Task: estimate the anisotropic Eliashberg theory in PBEsol result for ScSe in P6$_{3}$/mmc.
Answer: superconducting transition temperature from anisotropic Eliashberg theory 0.1 K

Task: estimate the linear response in PBEsol result for Rh$_{3}$InSnSe$_{2}$ in R$\bar{3}$m.
Answer: electron-phonon coupling constant 0.27